| Formula | System | Theory | Remark | ¹¹⁵In isotropic hyperfine coupling constant [MHz] | Principal hyperfine parameter A_ii of ¹¹⁵In (smallest in magnitude) [MHz] | Second-strongest principal hyperfine coupling to the indium-115 nucleus [MHz] | ¹¹⁵In hyperfine coupling tensor principal component (largest in magnitude) [MHz] |
|---|---|---|---|---|---|---|---|
| amorphous In-Zn oxide (In:Zn = 1:5) | In atom (neighbours O at 2.16, 2.16, 2.19, 2.22, 2.24 and 2.31 Å; nearest metal Zn at 3.06 Å; 3.88 Å from the defect) at interstitial H (charge 0; as H on metal; nearest metals Zn at 1.7 Å, Zn at 1.7 Å, In at 2.8 Å, Zn at 3.0 Å and In at 3.0 Å) | HSE06 on r2SCAN geometries | a learned potential made the glass; the structure isn't a minimum in HSE06; this method's Ga and In couplings were 30 to 70% too small in two measured radicals; the isotropic part lacks core polarization; this form is never the stable one in HSE06 | -58.4 | -56.5 | -57.3 | -61.4 |
| a-In-Ga-O (cation ratio In:Ga = 2:1) | In atom (neighbours O at 2.07, 2.10 and 2.14 Å; nearest metal Ga at 2.98 Å; 2.22 Å from the defect) with the most spin in its sphere at an O vacancy holding one H (charge 0; as H on metal; the missing O was bonded to 2 In and 2 Ga; nearest metals Ga at 1.9 Å, Ga at 2.1 Å, In at 2.2 Å, In at 2.6 Å and Ga at 3.4 Å) | HSE06 on r2SCAN geometries | not checked against measurements; a learned potential made the glass; it may ionize in a larger cell; this method's Ga and In couplings were 30 to 70% too small in two measured radicals; the isotropic part lacks core polarization; this form is never the stable one in HSE06 | 4789 | 4699 | 4703 | 4965 |
| amorphous InGaZnO4 of low density (4.75 g/cm³) | In atom (neighbours O at 2.01, 2.07, 2.14, 2.16 and 2.36 Å; nearest metal Ga at 3.29 Å; 4.99 Å from the defect) at an O vacancy (charge +1; the missing O was bonded to 1 In and 2 Ga; nearest metals Ga at 1.9 Å, In at 2.2 Å, Ga at 2.6 Å, Zn at 3.2 Å and Zn at 3.3 Å) | r2SCAN | not checked against measurements; a learned potential made the glass; this method's Ga and In couplings were 30 to 70% too small in two measured radicals; the isotropic part lacks core polarization; this form is never the stable one in HSE06 | 169 | 165 | 166 | 177 |
| a-InGaZnO (In:Ga:Zn = 3:1:1) | In atom (neighbours O at 2.02, 2.11, 2.13, 2.17 and 2.45 Å; nearest metal In at 3.24 Å; 4.25 Å from the defect) at an O vacancy (charge +1; the missing O was bonded to 2 In and 1 Ga; nearest metals Ga at 1.9 Å, In at 2.2 Å, In at 2.6 Å, In at 3.5 Å and In at 3.7 Å) | LAK on r2SCAN geometries | not checked against measurements; a learned potential made the glass; it may ionize in a larger cell; the isotropic part lacks core polarization; this form is never the stable one in HSE06 | 338 | 331 | 332 | 350 |